Simulation summary

rev-vdW-DF2 gives NbSe5 in Cmcm an energy of formation of -0.4 eV/atom.
GGA-PBEsol gives NiZnAl10Ge2 (nickel zinc aluminum germanide) in I4mm an energy of formation of -0.1 eV/atom.
r2SCAN+U gives ScMo2O6 (scandium molybdenum oxide) in P21 an energy of formation of -2.5 eV/atom.
r²SCAN gives Be10O7N2 in R3m an energy of formation of -2.5 eV/atom.
r²SCAN predicts that MgW3O8 (magnesium tungsten oxide) in P-1 has an energy of formation of -2.3 eV/atom.
r2SCAN+rVV10 gives ZrTeSe2 in P-1 an energy of formation of -1.1 eV/atom.
r²SCAN predicts that NbCoPb in F-43m has an energy of formation of 0.0 eV/atom.
HSE predicts that chalcopyrite CuBSe2 has an energy of formation of -0.2 eV/atom.